First-principles data

Formula	Symmetry	System	Functional	Remark	Result
Ti2NbVO8 (titanium niobium vanadium oxide)	Pmmm	-	DFT (PBE)	-	electronic DOS in a window of about ±0.4 eV centered on the Fermi energy 0.411 states/eV per atom; spin polarisation of the electronic states near the Fermi level 62.68 %; highest spin moment of any atom 1.266 Bohr magnetons
Ti4GeSi7	C2	uniaxial strain ε = +2% along [001]	r2SCAN meta-GGA	doubtful: the average over energy may be far from the value at the Fermi level itself, and can even change the other way	electronic DOS in a window of about ±0.4 eV centered on the Fermi energy 0.334 states/eV per atom
Sn5Ge11 (tin germanide)	Pmm2	+1.5% biaxial (010) strain at constant perpendicular cell length	DFT (PBEsol)	-	electronic DOS in a window of about ±0.4 eV centered on the Fermi energy 0.085 states/eV per atom; total energy per atom referenced to zero strain 4.994 meV per atom; avg. in-plane stress (+ = tension) 1.924 GPa
Pt-Ni-Ag-Cu compound Pt2NiAg2Cu7	Pmmm	-	DFT (PBE)	doubtful	electronic DOS in a window of about ±0.4 eV centered on the Fermi energy 0.471 states/eV per atom
γ′-Fe4C	-	NM calculation	DFT (PBE)	-	electronic DOS in a window of about ±0.4 eV centered on the Fermi energy 2.063 states/eV per atom; E − EFM (reference started ferromagnetic) 313.2 meV per Fe atom
SnSeTe	Pm	on the lattice of MoSeTe	DFT-LDA	-	electronic DOS in a window of about ±0.4 eV centered on the Fermi energy 0.484 states/eV per atom
Rh-Al compound Rh2Al5	P63/mmc	-	DFT (PBE)	-	electronic DOS in a window of about ±0.4 eV centered on the Fermi energy 0.174 states/eV per atom
CaAgCoAs2	I-4m2	-1.5% biaxial strain in the (001) plane	optB88-vdW	-	electronic DOS in a window of about ±0.4 eV centered on the Fermi energy 0.738 states/eV per atom; highest spin moment of any atom 1.244 Bohr magnetons